Calculated properties

[hybrid DFT (HSE06)] c-elemental silicon, interstitial Ir (Irᵢ), total magnetic moment 1 μB for q = 0 and 0 μB for q = -1 (remark: from an extrapolated curve; such barriers missed their lab check, and real ones can be far lower): classical capture barrier from the configuration-coordinate curves (hole capture at charge -1) = 0.37 eV
[hybrid DFT (HSE06)] monoclinic HfO2 [P21/c], Ir on Hf's site, net spin 0 μB at charge -1 and 1 μB at charge -2 (remark: a lower electronic state was found; one charge is never the lowest (negative U); the carrier changes its orbital on the way; one vibration describes it poorly; the host also self-traps holes; from an extrapolated curve; such barriers missed their lab check, and real ones can be far lower): classical capture barrier from the configuration-coordinate curves (hole capture at charge -2) = 1.40 eV, Marcus capture barrier (hole capture at charge -2) = 0.48 eV
[DFT (r2SCAN)] β-gallia, substitutional N on the O site (NO), 4-coordinate O site, mean O–Ga bond length 2.01 Å, spin-only moments 1 μB (charge 0) and 0 μB (charge -1), charge 0 in a higher-lying local minimum (remark: the host also self-traps holes; from an extrapolated curve; such barriers missed their lab check, and real ones can be far lower): classical capture barrier from the configuration-coordinate curves (hole capture at charge -1) = 0.00 eV, Marcus capture barrier (hole capture at charge -1) = 0.01 eV
[DD-r2SCAN] alpha-gallium(III) nitride, interstitial H (Hᵢ), total magnetic moment 1 μB for q = 0 and 0 μB for q = -1 (remark: one charge is never the lowest (negative U); such barriers missed their lab check, and real ones can be far lower): classical capture barrier from the configuration-coordinate curves (electron capture at charge 0) = 0.02 eV, Marcus capture barrier (electron capture at charge 0) = 0.04 eV, classical capture barrier from the configuration-coordinate curves (hole capture at charge -1) = 0.92 eV, Marcus capture barrier (hole capture at charge -1) = 0.36 eV
[DD-r2SCAN] β-trisilicon tetranitride [P6₃/m, No. 176], interstitial Ag (Agᵢ), total magnetic moment 0 μB for q = +1 and 1 μB for q = 0 (remark: from an extrapolated curve; such barriers missed their lab check, and real ones can be far lower): classical capture barrier from the configuration-coordinate curves (electron capture at charge +1) = 0.33 eV
[HISS] quartz (silicon dioxide) [P3₂21, No. 154], substitutional As on the O site (AsO), total magnetic moment 0 μB for q = +1 and 1 μB for q = 0 (remark: the spin is unsure; a lower state was found; such barriers missed their lab check, and real ones can be far lower): classical capture barrier from the configuration-coordinate curves (hole capture at charge 0) = 1.50 eV, Marcus capture barrier (hole capture at charge 0) = 0.99 eV
[DFT (r2SCAN)] corundum (aluminium oxide), interstitial Au (Auᵢ), overall spin moment 0 μB when the defect charge is +3, 1 μB when it is +2, metastable arrangement when it is +2 (remark: the same atoms are lower as another defect; such barriers missed their lab check, and real ones can be far lower): classical capture barrier from the configuration-coordinate curves (hole capture at charge +2) = 0.04 eV, Marcus capture barrier (hole capture at charge +2) = 0.02 eV